First-principles data

Task: estimate the LDA result for CoNiGa₂ in P4/mmm (superlattice, 3/3 stacking).
Answer: net magnetization 0.04 μB per atom

Task: estimate the r2SCAN result for NdPt₂Ge₂ in I4/mmm (remark: doubtful: the cell isn't fully relaxed).
Answer: net magnetization 0.70 μB per atom

Task: estimate the HSE06 result for TiAg in Pmma.
Answer: net magnetization 0.80 μB per atom

Task: estimate the r2SCAN result for Mo₃MnIn₂C₂ in P3m1.
Answer: net magnetization 0.26 μB per atom

Q: What does DSH give for A-gadolinium sesquioxide?
A: The net magnetization is 2.80 μB per atom.

Task: estimate the SCAN result for TaCo4Cu in F-43m.
Answer: net magnetization 0.92 μB per atom

Task: estimate the PBEsol result for Fe₃Co₂Ir₂Cu in P4/mmm (superlattice, 2/2 stacking).
Answer: net magnetization 1.55 μB per atom

Q: What does LDA give for FePd2Cu in P4/mmm?
A: The net magnetization is 0.84 μB per atom.

Q: What does optB86b-vdW give for Mn₂FeGe in F4̄3m (remark: doubtful)?
A: The net magnetization is 0.51 μB per atom.

Task: estimate the r2SCAN result for IrFe2Co2Ni in P21 (2 + 2 superlattice).
Answer: net magnetization 1.74 μB per atom

Task: estimate the PBEsol result for Lu2MnNi2 in Immm.
Answer: net magnetization 0.65 μB per atom

Task: estimate the LDA result for MnCr in Pm3̄m (superlattice, 1/1 stacking).
Answer: net magnetization 0.00 μB per atom

Q: What does r2SCAN give for NaTmSe₂ in R3̄m?
A: The net magnetization is 0.50 μB per atom.

Task: estimate the rVV10 result for CoNi₃S₄ in P4̄3m.
Answer: net magnetization 0.18 μB per atom

Q: What does TM give for V₂FeRu in P4/mmm (superlattice, 1/1 stacking)?
A: The net magnetization is 0.38 μB per atom.

Task: estimate the BEEF-vdW result for CrGeO₂ in R3̄m.
Answer: net magnetization 0.73 μB per atom

Q: What does PBEsol give for Co₄Fe₂AlGa in P4/mmm (superlattice, 1/1 stacking)?
A: The net magnetization is 1.24 μB per atom.

Task: estimate the r2SCAN-L result for DyCuOTe in P4/nmm.
Answer: net magnetization 1.21 μB per atom

Task: estimate the WC result for LaTaFeSn₂ in Cmme (superlattice, 1/1 stacking).
Answer: net magnetization 0.49 μB per atom

Task: estimate the PBEsol+U+SOC result for an atomically thin sheet of neptunyl difluoride (NpO₂F₂).
Answer: net magnetization 0.19 μB per atom

Q: What does PBEsol give for MnCo3Al2Ga2 in P4/mmm (4 + 4 superlattice) (remark: doubtful: a reported test of magnetic order or of stability may not show what is said of it)?
A: The net magnetization is 0.26 μB per atom.

Task: estimate the PBEsol+SOC result for Fe₂PtPdSi₂ in P4mm.
Answer: net magnetization 0.59 μB per atom

Q: What does HSE06 give for Ti₄GaCuZn₆ in P2/m (superlattice, 1/1 stacking)?
A: The net magnetization is 0.50 μB per atom.

Q: What does r2SCAN give for Sr2VO3 in P-3m1 (remark: not the ground state)?
A: The net magnetization is 0.50 μB per atom.